Calculated properties

| Compound | Space group | Case | Functional | Remark | Result |
|---|---|---|---|---|---|
| amorphous 4:1:1 indium-gallium-zinc oxide | - | Ga atom (bonded to 4 O at 1.87 to 1.98 Å), defect-free, quenched sample 1 | LAK on r²SCAN geometries | such values missed their lab check; a learned potential made the glass | NQCC C_Q for Ga-71 -27.5 MHz |
| non-polar orthorhombic (Pbcn) HfO2 with Y on 6.25% of the cation sites, Ti on 3.12% of the cation sites and compensating vacancies on 1.56% of the O sites | - | stress-free, one quasi-random Hf29Y2TiO63 cell | HSE06 on r²SCAN+rVV10 geometries | not checked against measurements | relative energy (polar Pca2_1 phase = 0) 17.9 meV per formula unit |
| P42/nmc tetragonal ZrO2, Sm on 12.5% of cation sites, compensating O vacancies on 3.12% of O sites | - | stress-free, one quasi-random Zr28Sm4O62 cell | PBEsol | not checked against measurements; the tetragonal cell is distorted, and is tetragonal only on average; the cell is held, and may deform if free | mean electronic dielectric constant 5.42 |
| Mo–ligand bond scission in Mo(N(CH3)2)* forming Mo* and N(CH3)2* on Mo5Si3(110) with Si termination | - | - | optB88-vdW//rev-vdW-DF2 | this method puts whole depositions too far uphill | reaction energy relative to isolated adsorbed species, without coadsorbate interactions 0.38 eV |
| Ga2O3 with an amorphous structure | - | Ga atom (bonded to 6 O; 3.88 Å from the defect) at an O vacancy holding one H (charge -1; as H on metal; the missing O was bonded to 3 Ga; nearest metals Ga at 1.6 Å, Ga at 1.6 Å, Ga at 2.1 Å, Ga at 3.3 Å and Ga at 3.4 Å) | HSE06 on r²SCAN geometries | such values missed their lab check; a learned potential made the glass; metals trap two of the electrons, and in HSE06 such forms are almost never as stable as charge +1 | NQCC C_Q for Ga-71 -13.2 MHz |
| Ta2V3Si | P63/mmc, No. 194 | - | r²SCAN | - | cell parameter a 4.917 angstrom; c lattice constant 8.346 angstrom |
| the reaction cyclo[C(CHCH)CCCHCH]* → cyclo[C(CH)CCCHCH]* + CH* on Si-terminated NiSi2(111) | - | - | r²SCAN+rVV10//rev-vdW-DF2 | the same calculation in rev-vdW-DF2 missed its lab check; the surface itself rearranges | transition-state energy relative to the adsorbed reactant 1.92 eV |
| reaction HF + Y(OH)2(OHf(OH)3)(H2O) → HfF(OH)3 + Y(OH)3(H2O) in water | - | undissociated molecules at 1 mol/L in pure water, no explicit solvent | ωB97M-V/SMD//B3LYP-D4 | checked against only a few measurements; the continuum hydrates HF too weakly | Gibbs free energy change for the reaction at 25 °C -44.1 kJ mol⁻¹; reaction electronic energy -17.7 kJ mol⁻¹ |
| Si dangling bond with back-bonds to two Si and one Ge near the interface between the HfO2/SiO2 bilayer and Si0.75Ge0.25(001) pseudomorphic to Si | - | 0.4 Å into the Si0.75Ge0.25 from interface 1, the upper (001) face of Si0.75Ge0.25 against SiO2, total charge +1, reaction: Si-H + H on an anion → bare Si + H2 | HSE06 | one path at one site in one model; the reactants have a lower arrangement; this method missed its lab check | forward activation energy 1.15 eV; reaction energy 0.30 eV |
| atom of aluminum in place of silicon at the coincidence boundary between (0001)-oriented ruthenium and the Si-terminated (111) face of CoSi2 | - | substituting for Si 2.5 Å from the interface plane, one solute atom per 0.86 nm², matched at 7:13 surface cells, rotated by 5.2°, Ru strained by 2% and 2% | r²SCAN | not checked against measurements; an idealized interface, with no sites tried inside the Ru | bulk-to-segregation-site energy difference for the solute, substitutional in bulk CoSi2 as reference (negative = exothermic segregation) -0.07 eV |
| lone Sb adatom on a suspended h-BN sheet, one layer thick, with one SW defect | - | where it lands from above, in a periodic sheet of 72 atoms | HSE06+rVV10 on r²SCAN+rVV10 geometries | the atom heals the defect | HOMO energy referenced to vacuum at the atom-bearing face -4.38 eV; absolute LUMO level on the vacuum scale, atom side -3.15 eV |
| carbon dangling bond (C on a top-layer Si site, with three C neighbors) near the interface between SiO2 and the polar faces of 4H-SiC (model 4) | - | 0.9 Å into the 4H-SiC from interface 1, the Si face, (0001), of 4H-SiC against SiO2, total charge 0, reaction: among the atoms of C• + NH3, a step that breaks Si-N and forms C-N | r²SCAN + transition-state theory with a kT/h prefactor | one path at one site in one model; a more direct path may be much lower; not checked against measurements | log10 of the forward rate per second (at 125 °C) 4.6; log10 of the forward rate per second (at 400 °C) 8.2 |
| molybdenum (Mo) | Im-3m, No. 229 | unsupported (100) film with a thickness of 0.63 nm, made, 4 atomic layers, with 10.1 N atoms/nm² adsorbed in an ordered layer on the top face | r²SCAN | magnetic here, unlike the bulk, perhaps spuriously; functionals differ widely on its moments | density of states at the Fermi energy per conductor atom 0.922 states/(eV atom) |
| reaction Rh(hfac)* → Rh* + hfac* on Rh(211) | - | hfac: hexafluoroacetylacetonate | harmonic transition-state theory on r²SCAN+rVV10//rev-vdW-DF2 | the same calculation in rev-vdW-DF2 missed its lab check on barriers; the barrier may be too low, as DFT didn't follow the whole path; the saddle is mainly another motion than the bond's breaking; the slab's lower magnetic state isn't used | base-10 logarithm of the forward reaction rate constant in s⁻¹ at 200 °C 5.5; base-10 logarithm of the forward reaction rate constant in s⁻¹ at 300 °C 6.9; base-10 logarithm of the forward reaction rate constant in s⁻¹ at 400 °C 7.8; 300 °C reverse rate constant per site at unit coverages, log10(k/s⁻¹) 6.4 |
| an isolated pair of neutral Co and Cs atoms | - | lowest electronic state found, head-on collision, by centre-of-mass energy | scalar-relativistic MP2 | not checked against measurements; far from CCSD(T), as second order isn't enough | internuclear separation at closest approach for E = 10 eV 1.506 angstrom; internuclear separation at closest approach for E = 30 eV 1.325 angstrom |
| purple plague (AuAl2) | Fm-3m, No. 225 | - | TASK | not checked against measurements | combined area of the spin-up and spin-down Fermi surfaces 29.6 Å⁻²; mean Fermi velocity v_F 12.8 ×10⁵ m/s; g(E_F), electronic density of states per atom at the Fermi level 0.279 states/(eV atom) |